r2SCAN run on ordered Fe₃Sn₀.₅Ge₀.₅ (space group P4/mmm), on the lattice of Fe6GaGe finished: mean distance to the nearest neighbour = 2.538 Å, mean distance from the Sn site to its 12 nearest neighbours = 2.618 Å
r2SCAN run on ZrNiGeAs (space group P4/nmm), at 8 GPa finished: volume = 15 Å³ per atom